Computed values

non-defect Zn-O bond near the interface of a-InGa$_{3}$Zn$_{2}$O$_{8}$ covered by a-Al$_{2}$O$_{3}$, 1.6 Å into the amorphous InGa3Zn2O8 from interface 1, total charge 0, reaction: Zn-O + H2O → Zn-OH + H-O by RPBE (remark: one path at one site in one model; the bonds that change differ from those named; not checked against measurements) -> activation energy of the forward reaction 0.70 eV, reverse reaction barrier 0.47 eV, energy of the final state relative to the initial state 0.23 eV
bare Mo(110), Mo(CO)6 adsorbed on a full inhibitor layer of aniline (bound by aniline → C6H6N* + ½ H2; 2.6 per nm²), 1.54 nm² cell, gas at 10 Pa by transition-state theory on rev-vdW-DF2//r2SCAN+rVV10 (remark: not checked against measurements; with estimated vibrations) -> base-10 logarithm of the equilibrium fractional coverage of the intact adsorbate at 250 °C, without reactions -9.3